Computed values

When NiCoP₄O₁₂ (space group C2/c) is calculated with r2SCAN+U, the electrons per atom (filled shells, O 2p) is 5.0 and the band centre from the valence band top (filled shells, O 2p) is -3.85 eV.

When Pb₇Bi₄Se₁₃ (space group C2/m) is calculated with r2SCAN+rVV10, the electrons per atom (filled shells, Se 4p) is 4.6 and the band centre from the valence band top (filled shells, Se 4p) is -2.29 eV.

We ran r2SCAN on AgAu₇Ga₂Sn₂ (space group I4/mmm) and found that its electrons per atom (filled shells, Ga 4p) is 2.0, its band centre from the Fermi level (filled shells, Ga 4p) is -3.47 eV, its electrons per atom (filled shells, Sn 5s) is 1.7, its band centre from the Fermi level (filled shells, Sn 5s) is -6.88 eV, its electrons per atom (filled shells, Sn 5p) is 2.4 and its band centre from the Fermi level (filled shells, Sn 5p) is -3.29 eV.

We ran r2SCAN+rVV10 on (H₅O₂)₂(SO₄) (space group P4̄2₁c) and found that its electrons per atom (filled shells, H 1s) is 0.4, its band centre from the valence band top (filled shells, H 1s) is -7.13 eV, its electrons per atom (filled shells, S 3p) is 1.2, its band centre from the valence band top (filled shells, S 3p) is -5.57 eV, its electrons per atom (filled shells, O 2p) is 4.9 and its band centre from the valence band top (filled shells, O 2p) is -3.27 eV.

When CaRuRhAs₂ (space group I4̄m2) is calculated with r2SCAN, the electrons per atom (filled shells, As 4p) is 3.7 and the band centre from the Fermi level (filled shells, As 4p) is -4.66 eV.

When mozartite CaMnSiO₄(OH) is calculated with r2SCAN+U, the electrons per atom (filled shells, O 2p) is 5.2 and the band centre from the valence band top (filled shells, O 2p) is -3.98 eV.

We ran r2SCAN+rVV10 on In₃Te₄ (space group R3̄m) and found that its electrons per atom (filled shells, In 5s) is 1.2, its band centre from the Fermi level (filled shells, In 5s) is -5.63 eV, its electrons per atom (filled shells, In 5p) is 1.7, its electrons per atom (filled shells, Te 5s) is 1.7, its band centre from the Fermi level (filled shells, Te 5s) is -11.21 eV and its electrons per atom (filled shells, Te 5p) is 4.3.

When Ni2IrGa3 (space group P4/mmm) is calculated with r2SCAN, the electrons per atom (filled shells, Ga 4p) is 2.3 and the band centre from the Fermi level (filled shells, Ga 4p) is -5.01 eV.

When SrCa3Ag (space group Cm) is calculated with r2SCAN, the electrons per atom (filled shells, Ag 4d) is 9.9 and the band centre from the Fermi level (filled shells, Ag 4d) is -5.07 eV.

We ran r2SCAN on La₂Pt₂Au₃ (space group C2/m) and found that its electrons per atom (filled shells, Au 5d) is 9.7 and its band centre from the Fermi level (filled shells, Au 5d) is -4.61 eV.

We ran r2SCAN+rVV10 on Cs₂AsBr₅ (space group I4mm) and found that its electrons per atom (filled shells, Cs 5p) is 6.0, its band centre from the valence band top (filled shells, Cs 5p) is -6.90 eV, its electrons per atom (filled shells, As 4s) is 1.9, its band centre from the valence band top (filled shells, As 4s) is -9.61 eV, its electrons per atom (filled shells, As 4p) is 2.5 and its electrons per atom (filled shells, Br 4p) is 5.4.

We ran r2SCAN on BaSc₄Si₅O₁₇ (space group P2₁/m) and found that its electrons per atom (filled shells, Ba 5p) is 5.9, its band centre from the valence band top (filled shells, Ba 5p) is -10.04 eV, its electrons per atom (filled shells, Sc 3d) is 1.1, its band centre from the valence band top (filled shells, Sc 3d) is -2.72 eV, its electrons per atom (filled shells, Si 3p) is 0.9 and its band centre from the valence band top (filled shells, Si 3p) is -4.05 eV.

When Dy2Rh3Ge5 (space group Ibam) is calculated with r2SCAN, the electrons per atom (filled shells, Ge 4p) is 2.7 and the band centre from the Fermi level (filled shells, Ge 4p) is -3.73 eV.

When Zr5Re24 (space group I-43m) is calculated with r2SCAN, the electrons per atom (filled shells, Zr 4d) is 3.1, the band centre from the Fermi level (filled shells, Zr 4d) is -2.90 eV, the electrons per atom (filled shells, Re 5d) is 5.9 and the band centre from the Fermi level (filled shells, Re 5d) is -3.32 eV.

When La₄ZnAl₃ (space group P4/mmm) is calculated with r2SCAN, the electrons per atom (filled shells, La 5d) is 2.4, the band centre from the Fermi level (filled shells, La 5d) is -1.73 eV, the electrons per atom (filled shells, La 4f) is 0.2, the band centre from the Fermi level (filled shells, La 4f) is -0.89 eV, the electrons per atom (filled shells, Zn 3d) is 9.9 and the band centre from the Fermi level (filled shells, Zn 3d) is -7.15 eV.

When Zr₃TiNb₃N₈ (space group R3̄m) is calculated with r2SCAN, the electrons per atom (filled shells, Zr 4d) is 2.3, the band centre from the Fermi level (filled shells, Zr 4d) is -4.70 eV, the electrons per atom (filled shells, Ti 3d) is 2.3, the band centre from the Fermi level (filled shells, Ti 3d) is -4.18 eV, the electrons per atom (filled shells, Nb 4d) is 3.3 and the band centre from the Fermi level (filled shells, Nb 4d) is -4.34 eV.

When Hf3CBi2 (space group Immm) is calculated with r2SCAN+rVV10, the electrons per atom (filled shells, Bi 6p) is 3.4 and the band centre from the Fermi level (filled shells, Bi 6p) is -2.92 eV.

When Y14Ge4O29F5 (space group P1) is calculated with r2SCAN, the electrons per atom (filled shells, O 2p) is 4.9, the band centre from the valence band top (filled shells, O 2p) is -1.86 eV, the electrons per atom (filled shells, F 2p) is 5.6 and the band centre from the valence band top (filled shells, F 2p) is -3.88 eV.

When RbCd₃V₃O₁₁ (space group P2₁/c) is calculated with r2SCAN, the electrons per atom (filled shells, Rb 4p) is 6.0, the band centre from the valence band top (filled shells, Rb 4p) is -8.21 eV, the electrons per atom (filled shells, Cd 4d) is 9.9, the band centre from the valence band top (filled shells, Cd 4d) is -6.11 eV, the electrons per atom (filled shells, V 3d) is 3.0 and the band centre from the valence band top (filled shells, V 3d) is -2.95 eV.

When Ba₃BiTe₂O₉ (space group P3̄m1) is calculated with r2SCAN, the electrons per atom (filled shells, Ba 5p) is 5.9, the band centre from the Fermi level (filled shells, Ba 5p) is -13.74 eV, the electrons per atom (filled shells, Bi 6s) is 1.7, the band centre from the Fermi level (filled shells, Bi 6s) is -9.64 eV, the electrons per atom (filled shells, Bi 6p) is 1.3 and the band centre from the Fermi level (filled shells, Bi 6p) is -5.92 eV.

When Rb2CrCl5·H2O (space group Pnma) is calculated with r2SCAN+U, the electrons per atom (filled shells, H 1s) is 0.4, the band centre from the valence band top (filled shells, H 1s) is -7.62 eV, the electrons per atom (filled shells, Cl 3p) is 5.6 and the band centre from the valence band top (filled shells, Cl 3p) is -1.27 eV.

When La₂AgZn₅ (space group Cmcm) is calculated with r2SCAN, the electrons per atom (filled shells, La 5d) is 2.7, the band centre from the Fermi level (filled shells, La 5d) is -1.95 eV, the electrons per atom (filled shells, La 4f) is 0.2, the band centre from the Fermi level (filled shells, La 4f) is -1.37 eV, the electrons per atom (filled shells, Ag 4d) is 9.7 and the band centre from the Fermi level (filled shells, Ag 4d) is -5.19 eV.

We ran r2SCAN on Y₈C₃OSe₃ (space group R3̄m) and found that its electrons per atom (filled shells, Se 4p) is 4.6 and its band centre from the Fermi level (filled shells, Se 4p) is -4.41 eV.

When Pb₂NbO₂(SeO₃)₂Br (space group P2₁) is calculated with r2SCAN, the electrons per atom (filled shells, Pb 6s) is 1.9, the band centre from the valence band top (filled shells, Pb 6s) is -5.62 eV, the electrons per atom (filled shells, Pb 6p) is 0.9, the band centre from the valence band top (filled shells, Pb 6p) is -2.85 eV, the electrons per atom (filled shells, Nb 4d) is 2.6 and the band centre from the valence band top (filled shells, Nb 4d) is -3.91 eV.

We ran r2SCAN on La₃Au₄Si₂ (space group C2/m) and found that its electrons per atom (filled shells, Si 3p) is 3.2 and its band centre from the Fermi level (filled shells, Si 3p) is -2.48 eV.

We ran r2SCAN on Tl2Ra3O6 (space group I4/mmm) and found that its electrons per atom (filled shells, Tl 6s) is 0.8, its band centre from the Fermi level (filled shells, Tl 6s) is -5.66 eV, its electrons per atom (filled shells, Tl 6p) is 0.9, its band centre from the Fermi level (filled shells, Tl 6p) is -3.36 eV, its electrons per atom (filled shells, O 2p) is 5.2 and its band centre from the Fermi level (filled shells, O 2p) is -1.74 eV.

When Ru₆GaAl₅ (space group Immm) is calculated with r2SCAN, the electrons per atom (filled shells, Al 3p) is 2.0 and the band centre from the Fermi level (filled shells, Al 3p) is -3.72 eV.

When BaSnF6 (space group R-3) is calculated with r2SCAN, the electrons per atom (filled shells, F 2p) is 5.7 and the band centre from the valence band top (filled shells, F 2p) is -1.14 eV.

When CsAcNb₂O₇ (space group P4/mmm) is calculated with r2SCAN, the electrons per atom (filled shells, Nb 4d) is 2.5, the band centre from the valence band top (filled shells, Nb 4d) is -3.71 eV, the electrons per atom (filled shells, O 2p) is 4.8 and the band centre from the valence band top (filled shells, O 2p) is -2.28 eV.

We ran r2SCAN on Pt₃CuGa (space group C2/c) and found that its electrons per atom (filled shells, Pt 5d) is 9.1, its band centre from the Fermi level (filled shells, Pt 5d) is -3.23 eV, its electrons per atom (filled shells, Cu 3d) is 9.7, its band centre from the Fermi level (filled shells, Cu 3d) is -2.59 eV, its electrons per atom (filled shells, Ga 4s) is 1.2 and its band centre from the Fermi level (filled shells, Ga 4s) is -7.72 eV.

When Nb₄W₃Mn (space group P4/mmm) is calculated with r2SCAN, the electrons per atom (filled shells, Nb 4d) is 4.3, the band centre from the Fermi level (filled shells, Nb 4d) is -2.19 eV, the electrons per atom (filled shells, W 5d) is 4.9, the band centre from the Fermi level (filled shells, W 5d) is -2.07 eV, the electrons per atom (filled shells, Mn 3d) is 5.7 and the band centre from the Fermi level (filled shells, Mn 3d) is -2.06 eV.

We ran r2SCAN on La₆Ir₃Te (space group P2₁/m) and found that its electrons per atom (filled shells, Te 5s) is 1.7, its band centre from the Fermi level (filled shells, Te 5s) is -11.83 eV, its electrons per atom (filled shells, Te 5p) is 4.5 and its band centre from the Fermi level (filled shells, Te 5p) is -3.53 eV.